Simulation summary

free-standing (110) film of 16 cation layers cut from zinc blende (F-43m) GaN, indexed on a 4.5 × 4.5 × 4.5 Å cell, bare
functional: one-shot HSE06 on r2SCAN+rVV10 orbitals and geometries
remark: not checked against measurements; the k-mesh can miss a band edge
electron affinity (from the bulk band edge, mean of both faces): 3.72 eV

an isolated pair of neutral W and Hg atoms, lowest electronic state found, head-on collision, by centre-of-mass energy
functional: scalar-relativistic PBE0
remark: not checked against measurements
distance of closest approach (at 300 eV): 1.019 Å
distance of closest approach (at 1000 eV): 0.778 Å
distance of closest approach (at 3000 eV): 0.588 Å

tetragonal (P42/nmc) Hf0.5Zr0.5O2 with Si on 3.12% of the cation sites and uncompensated vacancies on 1.56% of the O sites, stress-free, one quasi-random Zr16Hf15SiO63 cell
functional: HSE06 on r2SCAN+rVV10 geometries
remark: not checked against measurements
highest filled level relative to the polar Pca21 phase's (aligned at the anions): 0.75 eV
lowest empty level relative to the polar Pca21 phase's (aligned at the anions): -0.01 eV

aqueous half-reaction [MoCl3(OH)2(H2O)]⁻ + H⁺ + e⁻ ⇌ [MoCl3(OH)(H2O)2]⁻
functional: ωB97M-V/SMD//B3LYP-D4 with 12 explicit outer waters
remark: the method's mean absolute error on like measurements is 0.19 V
standard reduction potential vs SHE: 0.37 V

MoO2(HBr)N* → MoO2N* + HBr* on the Mo/N-terminated β-Mo2N(001) surface
functional: harmonic transition-state theory on r2SCAN+rVV10//rev-vdW-DF2
remark: the same calculation in rev-vdW-DF2 missed its lab check on barriers; only an estimate, as no saddle converged; a reactant or product has no intact minimum
log10 of the backward rate constant in s⁻¹ (300 °C, per site at unit coverages): 11.7

hydroxylated α-cristobalite SiO2(101) (single silanols, 4.9 OH/nm²), band of the torsion of OH bonded to Si (mixed with the Si-O stretch of OH bonded to Hf and Si; one mode per cell) at the reacting site before the step Hf-O-H* + SiH3(NiPr2) → Hf-O-SiH3* + HNiPr2 (earlier: HfCl4 binds at O-H and loses Cl as HCl, then H2O replaces the grafted group's Cl with OH, releasing HCl (three times)), 1.6 nm² cell
functional: r2SCAN+rVV10
remark: such values missed their lab check in r2SCAN+rVV10
harmonic wavenumber: 839 cm-1

bare (111)-oriented rhodium surface, Cl atom (in Cl2Si; bonded to Si, and to Rh of the surface; one of 2 alike) of reacted Si2Cl6 (split into 2 × Cl2Si (on Rh) and 2 × Cl (on Rh)), coverage 1.01 per nm²
functional: RPBE ΔSCF on r2SCAN+rVV10 geometries
remark: its lab check passed, but had no case like this; other products may be lower
core-level Cl 2p3/2 binding energy (from the Fermi level, calibrated to one measured line): 198.80 eV

K + Ru system (two neutral atoms in free space), lowest electronic state found, classical scattering by the repulsive part of the potential, by centre-of-mass energy
functional: scalar-relativistic ωB97M-V
remark: not checked against measurements
momentum-transfer cross section (at 100 eV): 3.88 Å²
momentum-transfer cross section (at 300 eV): 2.40 Å²
momentum-transfer cross section (at 1000 eV): 1.30 Å²
momentum-transfer cross section (at 3000 eV): 0.638 Å²

vacancy of Te beside a vacancy of Te across the layer in free-standing monolayer 2H-WTe2
functional: dielectric-dependent range-separated hybrid r2SCAN
remark: such values missed their lab check
transition level above valence band (0/-1): 1.53 eV
transition level below conduction band (0/-1): 0.37 eV
transition level relative to the vacuum level (0/-1): -3.67 eV

carbon impurity at the (10-12)[1-210] symmetric tilt boundary in hexagonal close-packed ruthenium, one solute atom per 0.69 nm²
functional: RPBE
remark: only its sign in r2SCAN was checked against measurements
Rice-Wang change in the work of separation per solute atom (negative if embrittling) (solute left where the cleavage finds it): -0.34 eV

CpH adsorbed on Pt(111)
functional: detailed balance with unit sticking on rev-vdW-DF2
remark: this method missed its lab check on binding energies
log10 of the desorption rate constant in s⁻¹ (200 °C): -5.8
log10 of the desorption rate constant in s⁻¹ (300 °C): -1.6
log10 of the desorption rate constant in s⁻¹ (400 °C): 1.4

short-circuited Ni(111)/wurtzite GaN(0001)/Ni(111) capacitor, 8 cation planes thick, fcc Ni strained to fit the film, abrupt single-domain model
functional: PBEsol on r2SCAN+rVV10 geometries
remark: not checked against measurements
out-of-plane electric field in the film (negative if it opposes the polarization): 2.6 MV/cm

β-trisilicon tetranitride [P6_3/m], K in an interstitial position (K_i)
functional: DD-RSH-CAM
remark: the carriers may be the host's own; a lower state may be missing; a further charge may be stable; this method missed its lab check
only stable charge: 1 e

free-standing ZrO2 slab (parent phase: monoclinic P21/c, orientation: (-111), cation layers: 6), bare, doped with 2 La for Zr and 1 O vacancy per 44 Å² cell, dopants in the outermost cation layer
functional: r2SCAN on r2SCAN+rVV10 geometries
remark: not checked against measurements
solution energy (taking up hexagonal La2O3 and giving off monoclinic ZrO2): -0.475 eV per La
change on doping in the vacuum-level step (face near the dopants minus far face): -1.51 eV

4H-carborundum, W-on-Si substitution (W_Si), 4H polytype, charge +1, spin 1/2, on the quasi-cubic site of Si, about Cs symmetry, nucleus: Si with 4 C at 1.88 to 1.91 Å, 3.17 Å from the atom with the most spin, mean of 2 alike
functional: r2SCAN on HSE06 geometries
net spin on the atom (in its Voronoi cell): 0.008 electrons

bare TiN(100) surface, C atom (bonded to 3 H and C; one of 2 alike) of intact adsorbed AlMe2(OiPr), coverage 0.86 per nm²
functional: r2SCAN on r2SCAN+rVV10 geometries
Bader charge of C (ground state): 0.07 e

free-standing HfO2 slab (parent phase: tetragonal P42/nmc, orientation: (110), cation layers: 6), indexed on a 3.6 × 3.6 × 5.2 Å cell, with 2 HCl taken up on each face per 26 Å² cell
functional: HSE06 on r2SCAN+rVV10 geometries
remark: not checked against measurements; it may have no barrier to the lower form; the bare film was held to its symmetry; only metastable
energy change from the bare film (per HCl taken up, negative if favorable): -1.417 eV

the aqueous reaction HCl + Si(OH)(OSiH3)3 → H2O + SiCl(OSiH3)3, undissociated molecules at 1 mol/L in pure water, no explicit solvent
functional: r2SCAN-D4/SMD//B3LYP-D4
remark: checked against only a few measurements
Gibbs energy of reaction at 25 °C: 9.9 kJ/mol

bare Ir(111), Si atom (in SiH; bonded to H, and to 3 Ir of the surface) of the adsorbed product of the step SiH2Cl* → SiH2* + Cl* (earlier: SiH2Cl2 dissociates at its bond to Cl), coverage 0.98 per nm²
functional: RPBE ΔSCF on r2SCAN+rVV10 geometries
remark: its lab check passed, but had no case like this; one H had left the Si atom beforehand, which the equation doesn't show; the product may have lower forms
core-level Si 2p3/2 binding energy (from the Fermi level, calibrated to one measured line): 99.55 eV

a-InGaZnO (In:Ga:Zn = 2:1:1), Zn atom (bonded to 5 O at 2.01 to 2.13 Å), defect-free, quenched sample 1
functional: HSE06 on r2SCAN geometries
remark: such values missed their lab check; a learned potential made the glass
quadrupole coupling C_Q of ⁶⁷Zn: -12.7 MHz

cubic diindium trioxide, Al-on-In substitution (Al_In), charge +1, spin 1/2, on the In site with 6 O at a mean 2.19 Å, about C2 symmetry, nucleus: In with 6 O at 2.17 to 2.25 Å, 4.84 Å from the atom with the most spin, mean of 2 alike
functional: DFT-HSE06
remark: the isotropic part lacks core polarization
isotropic ¹¹⁵In hyperfine coupling a: -7.59 MHz
axial ¹¹⁵In hyperfine coupling b (A∥ = a + 2b): 0.27 MHz

Cl⁻ formation from gaseous Si(CF3)Cl2 by electron-induced ion-pair dissociation, leaving Si(CF3)Cl⁺
functional: r2SCAN-D4//ωB97X-D3(BJ)
remark: not checked against measurements
thermochemical threshold energy at 0 K: 9.18 eV

hexagonal lanthanum sesquioxide, Si-on-La substitution (Si_La), charge -1
functional: DFT-r2SCAN
Bader charge of O (mean over 2 atoms 1.7 Å from the defect's centre): -1.55 e
Bader charge of O (one atom 1.8 Å from the defect's centre): -1.55 e
Bader charge of La (mean over 4 atoms 3.3 Å from the defect's centre): 2.07 e
Bader charge of O (one atom 3.4 Å from the defect's centre): -1.40 e
Bader charge of O (mean over 2 atoms 3.5 Å from the defect's centre, the lower in value of 2 sorts there): -1.38 e
Bader charge of O (one atom 3.5 Å from the defect's centre, the higher in value of 2 sorts there): -1.33 e

aq. reaction forming Ta(O)(OH)2(NH2) plus Ta(O)(OH)3 from H2O plus Ta(O)(OH)2(NHTa(O)(OH)2), undissociated molecules at 1 mol/L in pure water, no explicit solvent
functional: r2SCAN-D4/SMD//B3LYP-D4
remark: checked against only a few measurements
Gibbs energy of reaction at 25 °C: -49.4 kJ/mol

O⁻ formation from gaseous SiOF2 by electron-induced ion-pair dissociation, leaving SiF2⁺
functional: ωB97M-V//ωB97X-D3(BJ)
remark: not checked against measurements
thermochemical threshold energy at 0 K: 14.41 eV

gas-phase dissociative electron attachment e⁻ + Ru(dmbd)(CO) → Ru(dmbd)⁻ + CO, dmbd: 2,3-dimethylbutadiene
functional: ωB97M-V//ωB97X-D3(BJ)
remark: not checked against measurements
thermochemical threshold energy at 0 K: 1.82 eV

CsCl-type RuSc, r2SCAN structure
functional: DFT-PBEsol
product ρλ of resistivity and mean free path (constant mean free path): 6.20 ×10⁻¹⁶ Ω m²

polar orthorhombic (Pca2_1) ZrO2, La on 6.25% of cation sites, Ti on 3.12% of cation sites, compensating O vacancies on 1.56% of O sites, stress-free, one quasi-random Zr29La2TiO63 cell, uniform polarization reversal through the tetragonal structure
functional: DFT-PBEsol
remark: the same calculation in r2SCAN+rVV10 missed its lab check; real films switch at far lower fields
intrinsic coercive field from the path's steepest slope (forward): 8.8 MV/cm
intrinsic coercive field from the path's steepest slope (backward): 7.3 MV/cm

clean (100) facet of the cubic polymorph of TaN (distorted structure), Cl atom (bonded to Ta of the surface; Cl-surface Ta 2.41 Å) of reacted Cl2 (split into 2 × Cl (on Ta)), coverage 0.65 per nm²
functional: r2SCAN+rVV10
remark: the thin slab distorts; the surface is metastable, as it has a lower form; other products may be lower
height above the adsorbate-free surface's top heavy atom: 1.8 Å

gaseous tetrakis(ethylmethylamido)tin (Sn(NEtMe)4), Sn atom (bonded to 4 N), isolated molecule
functional: r2SCAN ΔSCF on r2SCAN+rVV10 geometries
remark: its calibration, in a metal, may not carry over
core-level Sn 3d5/2 binding energy (from the vacuum level, calibrated to one measured line): 491.40 eV

PbSr2Ge2 [Cmmm], r2SCAN structure, axes a < c < b
functional: LAK + Boltzmann transport with a constant relaxation time
remark: the same calculation in r2SCAN missed its lab check on Hall coefficients for a constant mean free path; a component's sign depends on the scattering that is assumed
ordinary weak-field Hall coefficient at 295 K (negative if electron-like) (field along a): 1.80 ×10⁻¹⁰ m³/C
ordinary weak-field Hall coefficient at 295 K (negative if electron-like) (field along b): -0.363 ×10⁻¹⁰ m³/C
ordinary weak-field Hall coefficient at 295 K (negative if electron-like) (field along c): 3.85 ×10⁻¹⁰ m³/C
ordinary weak-field Hall coefficient at 295 K (negative if electron-like) (averaged over directions): 1.76 ×10⁻¹⁰ m³/C

(100) face of silicon, 2×1 reconstructed and covered with one hydrogen per dimer atom, after 6.8 hydrogen atoms per square nanometer are swapped for chlorine, recoil ejection of Cl from the surface, kick along the outward normal to the Cl atom, which has 1 Cl-Si bond to the surface and is outermost, 1.18 nm² cell at 0 K, one trajectory after a recoil of 5.111 eV
functional: r2SCAN molecular dynamics
greatest force pulling the Cl back: 2.74 eV/Å
rise of the Cl at the greatest force: 0.60 Å
angle of its flight from the normal (as the Cl comes clear): 21 degrees
kinetic energy of its lateral motion (as the Cl comes clear): 0.07 eV
kinetic energy of the slab (as the Cl comes clear): 0.35 eV
largest displacement in the slab (as the Cl comes clear): 0.27 Å